5-layer stack of MoS2 in AbA CaC AbA BaB AbA stacking, stacking written from the bottom layer up, anion sites capitalized / DFT (LDA) (remark: not checked against measurements) / lattice constant (fixed at the lone layer's): 3.120 Å / electrostatic potential step (vacuum above minus below): 0.6 mV / out-of-plane 2D polarization (positive upward): 0.005 pC/m
4-layer stack of InSe in AbbA BccB CbbC AccA stacking, stacking written from the bottom layer up, anion sites capitalized / r2SCAN+rVV10 / lattice constant (fixed at the lone layer's): 4.005 Å
4-layer stack of H-MoTe2 in AbA BcB CbC BcB stacking, stacking written from the bottom layer up, anion sites capitalized / r2SCAN+rVV10 / lattice constant (fixed at the lone layer's): 3.536 Å
an antiparallel bilayer of GaSe-type AlS on H-MoTe2 sliding from AbA BaaB to AbA CbbC stacking, sites lettered from the bottom, anions in capitals, strained to a common lattice / rev-vdW-DF2 (remark: not checked against measurements) / lattice constant: 3.545 Å / change in the electrostatic potential step (vacuum above minus below): 43.5 mV / switchable 2D polarization (half the magnitude of the change in the vertical dipole per area): 0.193 pC/m
bilayer WS2 (0° twist, sliding from AbA BcB to AbA CaC), at 1 GPa vertical pressure, sites listed from the bottom up, capitals for anions / r2SCAN+rVV10 (remark: not checked against measurements) / lattice constant (fixed at the lone layer's): 3.173 Å / change in the electrostatic potential step (vacuum above minus below): 136.9 mV / switchable 2D polarization (half the magnitude of the change in the vertical dipole per area): 0.606 pC/m / sliding barrier: 19.28 meV per unit cell / sliding barrier per area: 2.211 meV/Å² / peak interlayer shear stress: 607 MPa
MoS2/WS2/WS2 van der Waals heterostructure (bottom/middle/top) in the AbA/CaC/AbA configuration, sites labeled bottom to top, uppercase for anions and lowercase for cations, strained to the same lattice parameter / r2SCAN+rVV10 (remark: not checked against measurements) / lattice constant: 3.173 Å / biaxial strain of the MoS2 layer: 0.05 % / biaxial strain of the WS2 layer: -0.02 % / interlayer binding energy (per interface): 21.97 meV/Å² / electrostatic potential step (vacuum above minus below): 32.9 mV / out-of-plane 2D polarization (positive upward): 0.291 pC/m
5-layer stack of BN in Ab Ca Bc Ca Ab stacking, stacking written from the bottom layer up, anion sites capitalized / r2SCAN+rVV10 / lattice constant (fixed at the lone layer's): 2.498 Å / electrostatic potential step (vacuum above minus below): 0.0 mV / out-of-plane 2D polarization (positive upward): 0.000 pC/m
two-quintuple-layer α-In2Se3 slab (tetrahedral sides away from the van der Waals gap) during interlayer slip from AbBcA-BaCcB to AbBcA-CbAaC, under +4% biaxial strain, stacking listed bottom to top, anions in uppercase / r2SCAN+rVV10 (remark: not checked against measurements) / lattice constant (fixed at the lone layer's with this strain): 4.189 Å / magnitude of the electrostatic potential step across a lone α-In2Se3 layer on this lattice: 1.277 V / change in the electrostatic potential step (vacuum above minus below): -26.7 mV / switchable 2D polarization (half the magnitude of the change in the vertical dipole per area): 0.118 pC/m / interlayer binding energy: 16.40 meV/Å² / peak interlayer shear stress: 405 MPa